Calculated properties

Crystal, Symmetry, Method, Bulk modulus [GPa]
Sr2Ti2As2OF2, I4/mmm, r2SCAN, 81
CsRb(SH)(SeH), P2_1/m, r2SCAN+rVV10, 13